First-principles data

GGA-PBEsol predicts that HfTi7Si7Ge (No. 6) (under biaxial strain of +4.5% in the (001) plane) has a calculated bandgap energy of 0.00 eV. DFT-LDA predicts that Fe5Ni2 intermetallic (No. 12) has a net magnetic moment μ of 2.07 μB/atom.